First-principles data

Within DFT-r2SCAN, the (100) surface of Sc4CS3 (I4/mmm) (10.1 Å film) is found to have a γ_surf of 0.7 J m⁻².